First-principles data

According to r2SCAN molecular dynamics, the recoil ejection of Hf from the surface of hydroxylated monoclinic HfO2(001), with 7.6 bridging OH per nm², then modified (OH replaced by F: 0.9 per nm²) (kick along the outward normal to the Hf atom, which has 5 Hf-O and 1 Hf-F bonds to the surface and lies 1.75 Å below the highest atom, 1.06 nm² cell at 0 K, one trajectory after a recoil of 17.22 eV, the departing fragment being the kicked atoms with any ligands that hung on them, less any that have broken away) (remark: may be off, as the trajectory didn't conserve energy well) has a surface-normal kinetic energy of the escaping fragment at 135.95 fs of 1.30 eV, a surface-normal kinetic energy of the escaping fragment at 174.29 fs of 1.55 eV, a surface-normal kinetic energy of the escaping fragment at 211.62 fs of 1.74 eV and a surface-normal kinetic energy of the escaping fragment at 248.35 fs of 1.46 eV.

At the r2SCAN molecular dynamics level, the recoil ejection of SiF2 from the surface of non-crystalline SiO₂ with OH, rearranged, then with added HF at an areal density of 2.8 nm⁻² (20.83 eV recoil of SiF₂ as a whole along the outward surface normal, 2 Si-O bonds to the surface, Si 3.09 Å below the highest atom, 1.45 nm² cell, 0 K, single trajectory, departing fragment = kicked atoms plus any ligands still attached, minus any atoms that broke away) (remark: a learned potential made the glass) shows a surface-normal kinetic energy of the escaping fragment at 6.9 fs of 18.95 eV, a surface-normal kinetic energy of the escaping fragment at 13.7 fs of 15.22 eV, a surface-normal kinetic energy of the escaping fragment at 22.53 fs of 10.64 eV, a surface-normal kinetic energy of the escaping fragment at 32.47 fs of 6.72 eV, a surface-normal kinetic energy of the escaping fragment at 45.17 fs of 3.79 eV and a surface-normal kinetic energy of the escaping fragment at 63.17 fs of 1.36 eV.